Simulation summary

HSE06 (relaxed in HSE06) gives oxygen vacancy in amorphous InGaZnO4 (cooling rate 270 K/ps) (mean across samples) (remark: a learned potential made the glass; not checked against measurements) an effective long-range hopping barrier with the deepest site as energy zero, charge +2 of 1.46 eV. HISS gives hydrogen interstitial (H_i) in amorphous In-Ga oxide with In:Ga = 1:1 (sample #2, 180 atoms) (remark: a learned potential made the glass; the activation energy is too high, to judge by measurements) an effective long-range hopping barrier with the deepest site as energy zero, charge +1 of 1.47 eV.